Crystal; System; Method; Remark; Reaction energy at infinite separation of the adsorbed species [eV]
the reaction Ir(EtCp)(chd)* + O* → Ir(chd)* + cyclo[C(CH2CH3)(O)CHCHCHCH]* on Ir(100); chd: 1,3-cyclohexadiene; RPBE//rev-vdW-DF2; "this method puts whole depositions too far uphill; an adsorbed state has a lower form, perhaps behind a barrier"; -2.74
CH3OH* → CH3O* + H* on Cp-precovered Mo(321) (2.4 Cp/nm²); 1.67 nm² cell; r2SCAN+rVV10//rev-vdW-DF2; "not checked against measurements; the layer has a lower arrangement that the search missed"; -1.84
the reaction Ru(Me-amd)2(CO)2* → Ru(CH3NC(CH3)NCH2)(Me-amd)(CO)2* + H* on Ru(0001) precovered with 12.6 Si per nm²; 1.59 nm² cell, Me-amd: N,N'-dimethylacetamidinate; rev-vdW-DF2; "this method puts whole depositions too far uphill; the surface itself rearranges; an adsorbed state may be short-lived; the layer rearranges into a higher form than its reference, and a lower one may exist; the layer has a lower arrangement that the search missed; the search may have missed a lower arrangement of the layer"; -2.60
reaction (MeCp)* → cyclo[C(CH2)CHCHCHCH]* + H* on Hf/N-terminated HfN(100); -; RPBE//rev-vdW-DF2; not checked against measurements; -0.34